Computed values

At the PBEsol+D3(BJ) level, ordered Mg0.25Cd0.5Zn0.25S [P3m1] ((0001) biaxial strain, ε = +1%) shows a computed band gap of 1.5 eV.

At the GGA-PBEsol level, Co3Ru [R-3m] shows a unit-cell parameter a of 2.534 Å, a cell parameter along the c axis of 24.24 Å, a calculated density of 10.27 g/cm³ and a mean NN distance of 2.459 Å.

According to SevenNet-0 (machine-learned potential), ordered Zr0.5Hf0.5Si2 [P2/c] has a formation energy of -0.6 eV/atom.

According to r2SCAN meta-GGA, InAlO3 [P63/mmc] (+1.5% biaxial strain in the (0001) plane, other dimensions held) has a mean NN distance of 1.951 Å, a shortest O–neighbor distance in the first coordination shell of 1.885 Å and a distance from oxygen to the furthest atom in its first coordination sphere of 1.906 Å.